Computed values

| formula | symmetry | case | method | remark | energy relative to the unstrained cell [meV/atom] |
|---|---|---|---|---|---|
| Cd4 Sc1 | I4/m | uniaxial [001] strain of -1% | AM05 | doubtful: it includes the strain energy of another functional's geometry | 0.885 |
| Pt5AgCu3Al3 | P2/m | -3% biaxial strain in the (100) plane | DFT (PBEsol) | doubtful | 27.06 |